Si(SiH3)⁻ formation through loss of neutral SiH3 in DEA to gaseous Si(SiH3)2 was studied in r2SCAN-D4//ωB97X-D3(BJ) (remark: not checked against measurements), where its thermochemical threshold energy at 0 K equals 0.59 eV. electron-impact cracking of RuF(CO)4 gas to Ru(CO)4⁺ + F + 2e⁻ was studied in ωB97M-V//ωB97X-D3(BJ) (remark: not checked against measurements), where its thermochemical threshold energy at 0 K equals 10.73 eV. the gas-phase dissociative electron attachment e⁻ + AlCl2(OEt) → AlCl(OEt) + Cl⁻ was studied in PBE0-D3(BJ)//ωB97X-D3(BJ) (remark: not checked against measurements), where its thermochemical threshold energy at 0 K equals 1.38 eV. Within B2GP-PLYP-D3(BJ)//ωB97X-D3(BJ), the reaction CoH(CO)3(g) + e⁻ → CoH(CO)2(g) + CO⁺(g) + 2e⁻ (remark: not checked against measurements; the double hybrid and the other functionals disagree) is found to have a thermochemical threshold energy at 0 K of 16.57 eV. the electron-impact fragmentation of AlOF2 gas into the cation AlF2⁺ and the atomic anion O⁻ was studied in r2SCAN-D4//ωB97X-D3(BJ) (remark: not checked against measurements), where its thermochemical threshold energy at 0 K equals 11.87 eV. the gas-phase ion-pair formation e⁻ + TiF(NMe2) → TiF⁺ + NMe2⁻ + e⁻ was studied in CCSD(T)//ωB97X-D3(BJ) (remark: not checked against measurements), where its thermochemical threshold energy at 0 K equals 10.21 eV. Within r2SCAN-D4//ωB97X-D3(BJ), the reaction C2H5Br(g) + e⁻ → CH2Br(g) + CH3⁺(g) + 2e⁻ (parent molecule: bromoethane) is found to have a thermochemical threshold energy at 0 K of 13.61 eV. Within r2SCAN-D4//ωB97X-D3(BJ), the gas-phase EI fragmentation pathway BCl3(AsH3) + e⁻ → BCl2(AsH3) + Cl⁺ + 2e⁻ (remark: not checked against measurements) is found to have a thermochemical threshold energy at 0 K of 17.45 eV. dissociative electron capture by CuF yielding Cu⁻ + F in the gas phase was studied in PBE0-D3(BJ)//ωB97X-D3(BJ) (remark: not checked against measurements), where its thermochemical threshold energy at 0 K equals 2.85 eV. electron-impact cracking of IrOI gas to IrO⁺ + I + 2e⁻ was studied in ωB97M-V//ωB97X-D3(BJ) (remark: not checked against measurements; a ground state's spin is unsure; spin-contaminated), where its thermochemical threshold energy at 0 K equals 11.99 eV. Within r2SCAN-D4//ωB97X-D3(BJ), the gas-phase DEA pathway from AlCl2(NiPr2) to the fragment anion NiPr2⁻ and its neutral counterpart AlCl2 (remark: not checked against measurements) is found to have a thermochemical threshold energy at 0 K of 2.96 eV. the gas-phase dissociative ionization e⁻ + nPrCOOH → CH3CH2CH2CO⁺ + OH + 2 e⁻ (parent molecule: butyric acid) was studied in PBE0-D3(BJ)//ωB97X-D3(BJ), where its thermochemical threshold energy at 0 K equals 11.30 eV.